Simulation summary

AlBN₂, (112̄0) thin film, about 7 Å thick ({110} on the underlying cubic axes), with Sb for the outermost Al by DFT-LDA => electron affinity χ 3.06 eV
ordered Ga₀.₅Al₀.₅As (#8), (010) surface, 10.0 Å film by GGA-PBEsol => electron affinity χ 4.00 eV